## ordered Zn$_{0.75}$Cd$_{0.25}$S$_{0.5}$Se$_{0.5}$ (Pm, no. 6)
DFT-PBEsol results
remark: doubtful: it includes the strain energy of another functional's geometry
energy of mixing from Zn2SSe and Cd2SSe in the R3m structure: 30.68 meV/atom

## Sc$_3$Al$_2$InN$_6$ (C2/m, no. 12)
MACE-MPA-0 (machine-learned potential) results
transverse speed of sound in a polycrystal: 5.045 km/s
elastic Debye temperature: 755.7 K

## ordered HgS$_{0.5}$Se$_{0.5}$ (P6$_3$mc, no. 186), (10$\bar{1}$0) slab, slab thickness = 11.3 Å
DFT (LDA) results
ionization energy: 5.7 eV

## HfTi$_2$N$_3$ (C2/c, no. 15)
PET-OMat-S (machine-learned potential) results
shear modulus (Hill average): 136.2 GPa
Young's modulus (Hill average): 346.4 GPa
Poisson's ratio (Hill average): 0.272
longitudinal speed of sound in a polycrystal: 7.186 km/s
transverse speed of sound in a polycrystal: 4.021 km/s
elastic Debye temperature: 610.6 K

## InAl$_2$As$_2$Sb (Imm2, no. 44), (100) slab, slab thickness = 6.3 Å
DFT (LDA) results
electron affinity: 4.9 eV

## TiSiC$_2$ (R3m, no. 160), N replacing C (next to 1 Si and 3 Ti), 1 of 14 replaced
DFT-PBEsol results
substitution energy: -2.7 eV

## ZrSn2S6, sheet
DFT (r2SCAN) results
ionization energy: 7.0 eV

## TaWN2 (Pmn21), (100) surface, 4.6 Å film
DFT (r2SCAN) results
work function: 3.4 eV

## WC-type NbN, (11$\bar{2}$0) slab, slab thickness = 7.4 Å
DFT-PBE results
density of states within about 0.2 eV of the Fermi level: 0.567 states/eV per atom

## MgCdZnO$_3$ (P3m1, no. 156), P replacing O (next to 3 Cd and 3 Zn), 1 of 12 replaced
DFT-PBEsol results
lattice constant a: 3.134 Å
lattice constant c: 7.927 Å
mean distance from the doped site to its 6 nearest neighbours: 2.392 Å
change in volume per atom: 5.260 %

## TiO$_2$ (Pnma, no. 62), (010) slab, slab thickness = 5.7 Å
DFT-PBE results
surface energy: 0.2 J/m²
expt.: TiO2 (rutile, P42/mnm): mean surface energy 2.2 J/m² (anhydrous surface)

## BaAl4 (I4/mmm), Rb substituting for Ba, 1 in 5
DFT-PBE results
remark: doubtful: it includes the strain energy of another functional's geometry
substitution energy: 1.7 eV

## Ta$_2$NbGe$_6$ (C222, no. 21), (001) slab, slab thickness = 13.6 Å
PET-OMAD-S (machine-learned potential) results
surface energy: 1.8 J/m²

## CdAs, (010)-oriented film, ~8 Å thick
DFT-PBEsol results
lattice constant a: 5.951 Å
lattice constant b: 8.003 Å
mean distance to the nearest neighbour: 2.551 Å
height between the outermost atoms: 5.486 Å

## Fe2PdNi (P4/mmm), Co substituting for Ni, 25% Co
WC results
density of states within about 0.4 eV of the Fermi level: 0.852 states/eV per atom
spin polarisation near the Fermi level: -36.88 %
net spin moment of the cell: 26.34 μB
largest spin moment on one atom: 2.690 μB

## InAlGa2O6 (R3)
MACE-MPA-0 (machine-learned potential) results
elastic Debye temperature: 564.8 K

## AlN (F-43m), (110) surface, 9.3 Å film
BLYP results
electron affinity: 2.5 eV
expt.: AlN (phase not stated): electron affinity 1.9 eV (clean surface, approximate)

## P (Cmce, no. 64), substitutional S impurity, 1 of 24 replaced
DFT (LDA) results
substitution energy: 0.5 eV

## TiMo (C2/m, no. 12), (110) slab, slab thickness = 9.8 Å
EAM (force field) results
surface energy: 2.0 J/m²

## SiPb (P6$_3$mc, no. 186), (11$\bar{2}$0) slab, slab thickness = 6.6 Å
DFT (LDA) results
work function: 5.0 eV

## In2GaSb3 (P3m1), (11-20) surface, 6.8 Å film
AM05 results
remark: doubtful: it includes the strain energy of another functional's geometry
surface energy: 0.4 J/m²

## TiSiO4 (Cmmm), (100) surface, 12.5 Å film
DFT-PBE results
ionization energy: 7.6 eV

## W2S3Te (Pmn21), sheet, 2 layers
optB88-vdW results
remark: doubtful
ionization energy: 6.0 eV

## W$_2$Pt$_4$NiSi$_5$ (Pm, no. 6)
SevenNet-l3i5 (machine-learned potential) results
volume: 15 Å³ per atom